DFT results

Q: What does HSE06 give for KNiFeF6 (space group P312)?
A: The calculated band gap is 4.4 eV.

Task: estimate the r²SCAN result for orthorhombic FeSc2Ge2 (space group Pbam, No. 55).
Answer: resistivity times mean free path along worst axis 28.5 ×10⁻¹⁶ Ω m²

Task: estimate the r²SCAN result for hexagonal GaMoTaC (space group P-6m2, No. 187).
Answer: calculated band gap with spin-orbit coupling 0.00 eV

Task: estimate the r2SCAN+rVV10 result for CsTlZnCl4 (space group P21/m).
Answer: field gradient Vzz (Cs) 2.90 ×10²¹ V/m², field gradient's asymmetry (Cs) 0.19, quadrupole coupling size (Cs) 0.241 MHz, highest NQR line (Cs) 0.051 MHz, field gradient Vzz (Tl) 7.77 ×10²¹ V/m² and field gradient's asymmetry (Tl) 0.57

Task: estimate the r²SCAN result for Hf6CoGa2 (space group P-62m).
Answer: net magnetic moment 0.0 μB per atom

Q: What does r²SCAN give for rhombohedral Sc3MnSe6 (space group R3, No. 146)?
A: The formation energy is -1.6 eV per atom.

Task: estimate the HSE06 result for trigonal IrFeZnO6 (space group P-31c, No. 163).
Answer: calculated band gap 1.2 eV

Q: What does r2SCAN+U give for tetragonal Mn3K4F10 (space group I4/mmm, No. 139)?
A: The volume is 15 Å³ per atom.

Task: estimate the r²SCAN result for tetragonal dinickel germanide (space group P4/nmm, No. 129).
Answer: permittivity at 633 nm (ε1) -3.3 and permittivity at 633 nm (ε2) 22

Task: estimate the HSE06 result for monoclinic ScPtF7 (space group P21/c, No. 14).
Answer: calculated least direct gap 4.44 eV, calculated band gap with spin-orbit coupling 4.27 eV and calculated least direct gap with spin-orbit coupling 4.27 eV

Task: estimate the r²SCAN result for ABW-type LiZnPO4·H2O.
Answer: quadrupole coupling size (Zn) 7.04 MHz, highest NQR line (Zn) 2.06 MHz, field gradient Vzz (P) -0.75 ×10²¹ V/m² and field gradient's asymmetry (P) 0.71

Q: What does r2SCAN shifted to the HSE06 gap give for Rb4NpPu3O8 (space group R-3m)?
A: The calculated onset above band gap is 0.02 eV, the onset of direct absorption at 10 per μm is 2.01 eV, the direct absorption at 589 nm is 10 per μm and the efficiency of an ideal solar cell 0.5 μm thick by direct absorption is 28.3 %.

Q: What does r2SCAN+rVV10 give for Y4GaTe2S (space group P2/m)?
A: The field gradient Vzz (Ga) is 1.94 ×10²¹ V/m², the field gradient's asymmetry (Ga) is 0.52, the quadrupole coupling size (Ga) is 8.01 MHz, the highest NQR line (Ga) is 4.18 MHz, the field gradient Vzz (S) is -1.13 ×10²¹ V/m² and the field gradient's asymmetry (S) is 0.41.

Q: What does r2SCAN+U give for cubic Cu6BiO8Br (space group Fm-3m, No. 225)?
A: The sizes of spin moments (with spin-orbit coupling, Cu) is 0.65 μB.

Task: estimate the r2SCAN+rVV10 shifted to the HSE06 gap result for rhombohedral SnLi2GeBr6 (space group R3, No. 146).
Answer: refractive index at 589 nm (across c) 2.22 and refractive index at 589 nm (along c) 2.18

Q: What does r2SCAN+U give for rhombohedral PuIn2LiI6 (space group R3, No. 146)?
A: The energy above hull is 35 meV/atom and the density is 4.91 g/cm³.

Q: What does r2SCAN+U give for cubic ScMnSr2O6 (space group Fm-3m, No. 225)?
A: The interband ε2 (0.5 eV) is 6.1, the interband ε2 (0.75 eV) is 1.5, the interband ε2 (1 eV) is 0.39, the interband ε2 (1.25 eV) is 0.09, the interband ε2 (1.5 eV) is 0.04 and the interband ε2 (2 eV) is 0.07.

Q: What does r²SCAN give for orthorhombic CuPtY2 (space group Pmc21, No. 26)?
A: The bulk modulus is 92 GPa.

Q: What does HSE06 give for rhombohedral Tb3SmLi4Se8 (space group R-3m, No. 166) (remark: 4f levels left out)?
A: The calculated band gap is 2.3 eV.

Task: estimate the r2SCAN+rVV10 result for monoclinic osmium oxide tetrafluoride (space group P21/c, No. 14).
Answer: field gradient Vzz (O) -9.31 ×10²¹ V/m², field gradient's asymmetry (O) 0.08, quadrupole coupling size (O) 5.76 MHz and highest NQR line (O) 1.73 MHz

Task: estimate the r²SCAN result for orthorhombic Ga5Ni3Ca2 (space group Ibam, No. 72).
Answer: net magnetic moment 0.0 μB per atom

Task: estimate the HSE06 result for tetragonal PaLaN2Se (space group I4mm, No. 107).
Answer: calculated band gap 2.5 eV

Q: What does r²SCAN give for Y2FeB10 (space group Pbam)?
A: The plasma frequency is 2.46 eV, the rms Fermi velocity is 4.24 ×10⁵ m/s, the resistivity times mean free path is 35.9 ×10⁻¹⁶ Ω m², the lowest plasma frequency is 1.89 eV, the highest plasma frequency is 3.05 eV and the resistivity times mean free path along best axis is 23.9 ×10⁻¹⁶ Ω m².

Task: estimate the r²SCAN result for tetragonal Ni15Co4W (space group P4/mmm, No. 123).
Answer: net magnetic moment 0.0 μB per atom